First-principles data

| Compound | Case | Method | Remark | Hirshfeld charge of the C atom (in the top atomic layer) [e] | Hirshfeld charge of the C atom (in the second atomic layer) [e] | Hirshfeld charge of the C atom (in the third atomic layer (between the dimer rows)) [e] | Hirshfeld charge of the C atom (in the third atomic layer (under a dimer row)) [e] | Hirshfeld charge of the C atom (in the fourth atomic layer (between the dimer rows)) [e] | Hirshfeld charge of the C atom (in the fourth atomic layer (under a dimer row)) [e] |
|---|---|---|---|---|---|---|---|---|---|
| clean Si(001)-2×1, strained by +3.0% in its plane | neutral C atom on Si's site, 2.51 nm² cell | r²SCAN+rVV10 | a bare dimer is flat rather than buckled in some state; on this stretched face a flat dimer may be lower | -0.30 | -0.27 | -0.25 | -0.27 | -0.25 | -0.28 |